Simulation summary

Within PBEsol + Landauer transport, the Ag-doped (21-31) twin boundary in hcp Ru (substitutional at Ru site, 1.07 solute atoms/nm²) (remark: the same calculation in r2SCAN missed its lab check on pure metals' clean boundaries; may not be converged) is found to have an increase in resistance-area product over the clean boundary of 0.041 fΩ m², a RA of 0.808 fΩ m², a mean electron reflection probability of 55.0 % and an area-normalized Landauer conductance of 0.6802 ×10¹⁵ S/m². substitutional W on the Al site at the NiAl(110)/Ru(0001) coincidence interface (0.93 nm² of interface per solute atom, supercell with 8:15 surface cells, rotation angle 30°, in-plane strains in Ru of -0.2% and -2.2%) was studied in GGA-PBEsol (remark: the same calculation in r2SCAN missed its lab check; an idealized interface, with no sites tried inside the Ru; the conductor would break within itself first), where its change in Griffith work of interfacial separation per solute atom (Rice-Wang, negative if embrittling), solute on the ruthenium fracture surface equals 2.65 eV. BAs:O (F-43m, [O] = 1.1×10²¹ cm⁻³, 3.12% of the As sublattice) (neutral dopants in a periodic supercell, undoped r2SCAN lattice parameters, C<sub>2v</sub> site symmetry, without SOC) was studied in r²SCAN (remark: not checked against measurements; another form is close in energy, and other methods may prefer it), where its M<sub>tot</sub> per dopant equals 1 Bohr magnetons, its local magnetization on O equals 0.03 Bohr magnetons and its magnetic moment on the atoms neighboring O equals 0.41 Bohr magnetons. An ordered monolayer of the alcohol C18H38O (R-OH → RO* + ½ H2, R = octadecyl) on clean Rh(111) (4.02 molecules/nm², 1 per cell) was studied in rev-vdW-DF2 (remark: this kind of calculation missed its lab check), where its height of the monolayer's topmost atom above that of the uncoated surface, excluding hydrogen atoms equals 18.0 Å. Within optB86b-vdW on r2SCAN geometries, Cr on Nb's site in Nb [Im-3m] (remark: not checked against measurements) is found to have a solution energy of Cr relative to bulk Cr of 0.58 eV. The band of the C-H stretch of CH3 bonded to N (the lower in wavenumber of 2 such; 2 modes per cell) at the reacting site before the step NMe2* + H* → HNMe2 (earlier: HNMe2 dissociates at a bond to H) on clean Mo(110) (supercell cross-section 1.1 nm²) was studied in GGA-PBEsol (remark: not checked against measurements), where its I<sub>IR</sub> per cell (E ⊥ surface) equals 11 km/mol. loss of one I atom from adsorbed AlF<sub>2</sub>I to the surface, forming AlF<sub>2</sub>* and I*, on Al-terminated Ni<sub>2</sub>Al<sub>3</sub>(10-11) was studied in RPBE//rev-vdW-DF2 (remark: this method puts whole depositions too far uphill), where its reaction energy at infinite separation of the adsorbed species equals -0.05 eV. Within rev-vdW-DF2, the dissociation of adsorbed CH<sub>2</sub>NCH<sub>2</sub> into adsorbed CH<sub>2</sub>NCH and H on Pt(111) (remark: this method missed its lab check) is found to have a transition-state energy relative to the adsorbed reactant of 0.78 eV. Within LDA on r2SCAN+rVV10 geometries, a Pbcn ZrO<sub>2</sub> (100) slab in vacuum (6 cation layers) (1 oxygen per 29 Å² of each face exchanged for 2 fluorine apiece, indices for lattice parameters 5.0, 5.6 and 5.2 Å) (remark: not checked against measurements; the Pbcn crystal isn't quite a minimum; the bare film is only metastable) is found to have an E<sub>sub</sub> per substitution of 2 F for one O on the pristine slab, using HF and producing H<sub>2</sub>O (negative when energetically favoured) of -3.072 eV. Within r²SCAN, α-Ga<sub>2</sub>O<sub>3</sub> (R-3c) doped with Ge on 6.25% of the Ga sites (2.6×10²¹ cm⁻³) (periodically repeated neutral dopants, lattice constants fixed at the undoped r2SCAN values) (remark: the same calculation in HSE06 missed its lab check) is found to have a change in optical m* on switching on spin-orbit coupling for the pristine host in the rigid-band approximation (RBA) at the same n-type carrier density of 0.0 %. An O atom (neighbours In at 2.05 Å (which has 4 O), In at 2.16 Å (6 O), In at 2.38 Å (6 O), In at 2.41 Å (6 O); 1.82 Å from the defect) at an O vacancy (charge +2; the missing O was bonded to 3 In; nearest metals In at 2.2 Å, In at 2.4 Å, In at 2.6 Å, In at 3.2 Å and Zn at 3.3 Å) in amorphous In-Zn oxide (In:Zn = 2:1) (1 eV broadening, energy scale calibrated to ZnO's measured peak) was studied in r2SCAN with a full core hole (remark: not checked against measurements; a learned potential made the glass), where its O K-edge σ<sub>abs</sub> at peak 1 of 2 equals 1.17 Mb and its absolute height of the 2nd of 2 peaks in the oxygen K-edge absorption spectrum equals 0.60 Mb. Within B3LYP-D4/C-PCM, the aqueous cleavage of the Si-O bond of Si((CH2)3NH2)(OH)2-OSiH3 (a cluster model of a low-k film or a silane's monolayer) by acid hydrolysis with H3O⁺ (plus 3 explicit H2O, etchant conc. 1 M, proceeding associatively) (remark: this method missed its lab check) is found to have a ΔG at 25 °C from the lower to the upper of the two points defining the ωB97M-V barrier of 108.0 kJ/mol. Within PBEsol on HSE06 geometries, B<sub>Si</sub>-S<sub>O</sub> in α-quartz SiO<sub>2</sub> [No. 154] (charge 0, spin 1/2, about C1 symmetry, nucleus: O with 2 Si at 1.61 Å, 3.19 Å from the atom with the most spin) is found to have a ¹⁷O hyperfine coupling (A<sub>xx</sub> + A<sub>yy</sub> + A<sub>zz</sub>)/3 of -6.34 MHz, an electron–nuclear dipolar coupling constant T for ¹⁷O (A∥ = A<sub>iso</sub> + 2T) of -2.53 MHz, an electric quadrupole interaction constant eQV_zz/h of O-17 of -5.21 MHz and a net unpaired spin inside the atomic Voronoi polyhedron of 0.019 electrons. The indium impurity atom on the (111) facet of Al [No. 225] (unreconstructed vicinal (332) surface, close-packed B-type steps (triangular microfacet), terrace width 13.1 Å, one In per 8.5 Å of step length, relative to In substituting for a surface Al atom at the terrace center) was studied in GGA-PBEsol (remark: not checked against measurements), where its E<sub>site</sub> (solute replacing Al at the step edge) equals -0.27 eV, its site energy for substitution of a top-layer Al atom at the foot of the step equals 0.33 eV, its site energy of the solute adsorbed at the step, with a bulk reservoir for the extra aluminum atom equals -0.22 eV and its E<sub>site</sub> (solute adatom on the terrace, μ_Al = E<sub>bulk</sub> per atom) equals 0.29 eV. Within r2SCAN on r2SCAN+rVV10 geometries, a W atom (in F5W; bonded to 5 F, and to N of the surface) of the adsorbed product of the step WF6 → WF5* + F* on pristine GaN (10-10) facet (adsorption density 1.01 nm⁻²) (remark: the product may have lower forms; less sure, as electrons probably drifted into a level that the hole pulls down) is found to have a Q<sub>Bader</sub> of W (final state, incl. core-hole charge) of 2.94 e and an increase in the adsorbate's Bader electron population with the core hole (an overestimate of the charge transfer) of 0.80. Within all-electron r2SCAN ΔSCF on r2SCAN+rVV10 geometries, an F atom (bonded to C) of gaseous fluoromethane (CH3F) (single molecule in vacuum) is found to have a F 1s core-electron binding energy shift (ΔCEBE) relative to F bound to H in an isolated HF molecule of -1.43 eV. Within PBEsol on r2SCAN geometries, the point defect Nb<sub>Ir</sub> in AlIr [No. 221] (remark: not checked against measurements) is found to have a dissolution energy of Nb with elemental bulk Nb and Ir as reference states of 2.14 eV. Within r2SCAN with a full core hole, an O atom (neighbours Zn at 1.93 Å (which has 4 O), In at 2.09 Å (5 O), In at 2.09 Å (5 O), In at 2.41 Å (6 O)) in non-crystalline In–Ga–Zn oxide with [In]:[Ga]:[Zn] = 2:1:2 (quenched structure 2, no defects, broadening of 1 eV, energy axis shifted so the ZnO peak matches experiment) (remark: such values missed their lab check; a learned potential made the glass) is found to have a leading-edge position of the O K-edge XAS at σ<sub>abs</sub> = 0.25 Mb of 531.45 eV, a centroid energy of the O K-edge absorption spectrum between 528 and 548 eV of 538.63 eV, an E<sub>peak</sub> (O K-edge XAS, peak 1 of 4) of 532.4 eV, an O K-edge absorption peak energy (2nd of 4 peaks) of 534.7 eV, an O K-edge absorption peak energy (3rd of 4 peaks) of 539.2 eV and an oxygen K-edge absorption peak energy (4th of 4 peaks) of 543.2 eV. a shorted capacitor of tetragonal (P4mm) PbTiO3 (001) between VN(001) electrodes (16 cation planes thick, ending in TiO2 below and PbO above, rock-salt VN strained to fit the film, abrupt single-domain model, at the bottom electrode) was studied in spin-polarized r2SCAN+rVV10 on geometries relaxed without spin (remark: the same calculation in r2SCAN+rVV10 missed its lab check; the electrode is strained by up to 5.3%; sensitive to spin; carriers spilled into the film in r2SCAN+rVV10, so barriers and fields reflect a pinned band edge, not the interface; electrons in the film probably pin an interface's barrier; sensitive to the k-mesh; includes any change in the interface's bonding), where its Φ<sub>n</sub>(P away from electrode) − Φ<sub>n</sub>(P toward electrode) equals 0.31 eV. Within HSE, an As atom (bonded to 1 As at 2.44 Å, 1 Al at 2.46 Å, 1 Ga at 2.60 Å and 1 In at 2.70 Å; 4.3 Å from the defect's centre; 1.2 Å into the In0.5Ga0.5As from the interface) at a regular As-As bond with added 2 H (charge +2; 1.1 Å into the In0.5Ga0.5As from the interface) in a stack of Al<sub>2</sub>O<sub>3</sub>/As-terminated In<sub>0.5</sub>Ga<sub>0.5</sub>As(001) (remark: one small model of the interface; the alloy is an ordered stand-in; atoms move off their sites) is found to have a ground-state intrinsic atomic orbital (IAO) charge on the arsenic atom of -0.14 e. An O atom (bonded to 3 Pd of the surface) of adsorbed atomic O on clean Pd(111) (adsorption density 0.95 nm⁻²) was studied in PBEsol ΔSCF on r2SCAN+rVV10 geometries, where its O 1s BE (vs. E<sub>F</sub>, one-point calibration to experiment) equals 529.83 eV. zirconium diffusion along the CSL heterointerface of Rh(111) and O-terminated low-quartz SiO<sub>2</sub>(0001) (13:4 lattice match, 13.9° rotation, strains of -1.5% and -1.5% in SiO<sub>2</sub>) was studied in GGA-PBEsol (remark: the same calculation in r2SCAN missed its lab check; an idealized interface; metastable, as the host can rebuild around the defect), where its diffusion activation energy along [-101], including any defect formation equals 3.27 eV, its diffusion activation energy along [1-21], including any defect formation equals 3.27 eV, its minimum activation energy over directions, referenced to bulk diffusion equals -0.53 eV and its activation enthalpy of s·δ·D<sub>gb</sub> relative to volume diffusion, lowest-energy direction equals -4.18 eV. Within r2SCAN with a full core hole, an O atom (neighbours In at 2.07 Å (which has 5 O), In at 2.18 Å (6 O), In at 2.23 Å (5 O), In at 2.47 Å (6 O)) in non-crystalline In–Ga–Zn oxide with [In]:[Ga]:[Zn] = 5:1:3 (quenched structure 6, no defects, broadening of 1 eV, energy axis shifted so the ZnO peak matches experiment) (remark: such values missed their lab check; a learned potential made the glass) is found to have a leading-edge position of the O K-edge XAS at σ<sub>abs</sub> = 0.25 Mb of 531.00 eV, a centroid energy of the O K-edge absorption spectrum between 528 and 548 eV of 538.27 eV, an E<sub>peak</sub> (O K-edge XAS, peak 1 of 4) of 532.5 eV, an O K-edge absorption peak energy (2nd of 4 peaks) of 536.7 eV, an O K-edge absorption peak energy (3rd of 4 peaks) of 539.6 eV and an oxygen K-edge absorption peak energy (4th of 4 peaks) of 546.9 eV. An O atom (bonded to 4 Zn; 3.44 Å from the defect) at an O vacancy (charge +2; the missing O was bonded to 4 Zn; nearest metals Zn at 2.2 Å, Zn at 2.4 Å, Zn at 2.5 Å, Zn at 2.8 Å and Zn at 3.5 Å) in amorphous In-Zn-O with In:Zn = 1:3 was studied in r²SCAN (remark: not checked against measurements; a learned potential made the glass; without the cell's charged background, about 0.2 eV higher per unit of positive charge; with the core hole its sign may differ), where its O 1s XPS binding energy shift (initial-state approximation) referenced to the mean of all O sites in the defect-free film equals -0.36 eV and its change in the atom's initial-state O 1s binding energy on introducing the defect equals 0.00 eV. Within DD-RSH-CAM, the point defect P<sub>Mg</sub> in rutile MgF<sub>2</sub> [No. 136] is found to have a nearest-neighbour distance d<sub>NN</sub> of P (neighbour: Mg), charge -4 of 2.58 Å, a distance of the P atom from the lattice site, charge -4 of 1.79 Å, a nearest-neighbour distance d<sub>NN</sub> of P (neighbour: Mg), charge -5 of 2.53 Å and a distance of the P atom from the lattice site, charge -5 of 1.89 Å. MgZnO2 (Pmc21) with Nb on 6.25% of the Mg sites (1.3×10²¹ cm⁻³) (ordered alloy, periodic array of neutral dopants, at the undoped r2SCAN lattice, no spin-orbit coupling) was studied in r²SCAN (remark: not checked against measurements), where its mean energy of the second-lowest majority-spin Nb d level in the conduction band above the valence band edge equals 5.18 eV, its bottom of the second-lowest majority-spin niobium d level in the conduction band above the valence band edge equals 4.94 eV, its top of the second-lowest majority-spin Nb d-derived conduction-band level, measured from the valence band maximum equals 5.85 eV, its filling of the second-lowest majority-channel Nb d resonance in the conduction band equals 0.0 % and its fraction of the second-lowest majority-spin Nb d conduction-band state localized on Nb equals 57 %. Within harmonic transition-state theory on r2SCAN+rVV10//rev-vdW-DF2, the reaction CH3NH2* → CH2NH2* + H* on Al-terminated D023-ZrAl3(110) (remark: the same calculation in rev-vdW-DF2 missed its lab check on barriers) is found to have a log10(k<sub>f</sub>/s⁻¹) at 200 °C of -2.9, a log10(k<sub>f</sub>/s⁻¹) at 300 °C of -0.2, a log10(k<sub>f</sub>/s⁻¹) at 400 °C of 1.7, a lg(k<sub>rev</sub>/s⁻¹) at 300 °C, site-normalised, unit coverages of -1.6 and a log10 of the reactive sticking probability at 300 °C of -6.4. Within ωB97X-D3(BJ), the gas-phase formation of Rh(NH<sub>2</sub>)<sub>4</sub>F<sub>2</sub> and HF from Rh(NH<sub>2</sub>)<sub>3</sub>F<sub>3</sub> and NH<sub>3</sub> by protonolysis (remark: spin-contaminated) is found to have an entropy change of the reaction at 298 K and 1 bar of -24.3 J/(mol K) and a zero-point energy correction to the reaction enthalpy of 1.3 kJ/mol. Within DD-PBE0 on HSE06 geometries, the point defect Pt<sub>Si</sub> in 4H-SiC [No. 186] (4H polytype, charge 0, spin 1, on the hexagonal site of Si, about Cs symmetry, nucleus: Si with 4 C at 1.85 to 1.89 Å, 3.13 Å from the atom with the most spin, mean of 2 alike) (remark: the ground state is unsure; the isotropic part lacks core polarization) is found to have a ²⁹Si isotropic hyperfine coupling constant of -9.46 MHz and a ²⁹Si anisotropic HFCC A<sub>aniso</sub> (A∥ = A<sub>iso</sub> + 2A_aniso) of -0.70 MHz. gaseous S(OEt)2⁻ (doublet, anion of: diethoxosulfur) was studied in ωB97X-D3(BJ), where its ZPVE equals 3.778 eV. F trapped at a vacancy of Al in Ti2AlC [P63/mmc] (F next to 3 Ti, including the vacancy's formation, F taken from HF with release of H2, removed Al referred to the pure element) was studied in PBEsol on rescaled r2SCAN geometries (remark: not checked against measurements), where its solution energy without ZPE correction equals 1.15 eV and its solution energy including r2SCAN zero-point energy equals 1.09 eV. Within r2SCAN ΔSCF on HSE06 geometries, a Si atom (bonded to 4 O at 1.60 to 1.67 Å; 2.3 Å from the defect's centre; 1.7 Å into the amorphous SiO2 from the interface) at interstitial H (charge +1; 1.4 Å into the amorphous SiO2 from the interface) in a stack of orthorhombic HfO2(100) on amorphous SiO2 (remark: atoms' shifts narrowly missed their lab check; one small model of the interface; the frozen core made Si's shifts 12% too large in test molecules) is found to have an E<sub>B</sub> − ⟨E<sub>B</sub>⟩ for Si 2p (average taken inside the amorphous SiO<sub>2</sub> without the defect) of 0.50 eV.